WMoN$_{2}$ [P-6m2] | vdW-DF-C09 | D(E) averaged from about 0.4 eV below to about 0.4 eV above E$_{F}$ 0.456 states/eV per atom
Ti6SeS5 [P-6m2] | PBEsol | D(E) averaged from about 0.4 eV below to about 0.4 eV above E$_{F}$ 0.566 states/eV per atom